At the r2SCAN meta-GGA level, As3PtSe4Y8 [R-3m, #166] shows a calculated band gap of 0.0 eV.
According to r2SCAN meta-GGA, Ca2O7Ta2 [P21, #4] has an electron density of states mass of 1.7 m_e, an effective density of conduction states at 300 K of 5.6e+19 per cm³, a distance to the next conduction band of 0.10 eV, a hole mass of 5.0 m_e, a hole density of states mass of 4.3 m_e and an effective density of valence states at 300 K of 2.3e+20 per cm³.
According to r2SCAN+rVV10, Cs3Pr2TbTe6 [C2/m, #12] (remark: 4f levels left out) has an energy above hull of 3 meV/atom, a density of 5.44 g/cm³ and a formation energy with spin-orbit coupling of -1.666 eV/atom.
At the r2SCAN meta-GGA level, Ge2In6Rh [P-62m, #189] shows a resistivity times mean free path along worst axis of 20.4 ×10⁻¹⁶ Ω m².
At the r2SCAN meta-GGA level, FeHf3Pt12 [P4/mmm, #123] shows a states at Fermi level with spin-orbit coupling of 0.29 per eV per atom and a cohesive energy with spin-orbit coupling of 6.19 eV/atom.
According to r2SCAN meta-GGA, Cu5Mg16Y5 [Cmcm, #63] has an energy of formation of -0.1 eV per atom.
At the r2SCAN+U+rVV10 level, CoCsI4Na [P21/m, #11] shows a field gradient Vzz (Cs) of -3.35 ×10²¹ V/m², a field gradient's asymmetry (Cs) of 0.57, a quadrupole coupling size (Cs) of 0.278 MHz, a highest NQR line (Cs) of 0.058 MHz, a field gradient Vzz (Na) of -0.62 ×10²¹ V/m² and a field gradient's asymmetry (Na) of 0.17.
At the r2SCAN meta-GGA level, IrSc5 [C2/m, #12] shows a largest spin moment within a sphere of 0.46 μB.
At the r2SCAN meta-GGA level, Ga4NiPd3Sr2 [P-4m2, #115] shows a mean Bader basin volume (Sr) of 18.3 Å³, a mean Bader basin volume (Ni) of 17.4 Å³, a mean Bader basin volume (Pd) of 23.6 Å³ and a mean Bader basin volume (Ga) of 17.4 Å³.
At the r2SCAN+rVV10 level, Br6CsPbTm [P312, #149] (remark: 4f levels left out) shows an energy above hull of 47 meV/atom, a density of 4.43 g/cm³ and a formation energy with spin-orbit coupling of -1.715 eV/atom.
At the r2SCAN meta-GGA level, GeIr2Zn [P4/mmm, #123] shows an interband ε2 (3 eV) of 16 and an interband ε2 (5 eV) of 8.6.
At the r2SCAN meta-GGA level, PtTa5W4 [P4/mmm, #123] shows a colour CIELAB (L*) of 79, a colour CIELAB (a*) of 2, a colour CIELAB (b*) of 5 and a colour CIELAB (C*) of 6.